crystal & symmetry & system & experimental value & method & remark & result \\
\hline
Co(557) surface & Fm-3m, cubic & non-reconstructed, misoriented from the (111) plane & Co (Fm-3m): mean surface energy = 2.282 J/m² (high temperature, near melting point) & RPBE on rescaled PBEsol geometries & not checked against measurements & surface energy 2.03 J/m² \\
zincblende AlP & F-43m, cubic & chromium incorporated on the aluminum sublattice (CrAl), defect conc. 1E20/cm3, q = +1, 2 unpaired e⁻, excl. free-carrier scattering & - & HSE06 (partly with r2SCAN force constants) + T-matrix and Boltzmann transport & the same calculation in r2SCAN missed its lab check on dopants that give free carriers; the defect's scattering is probably a little low; leaves out scattering by the defect's spin or reorientation & lattice thermal conductivity at 300 K (with only the defect's force-constant change) 76.9 W/(m K) \\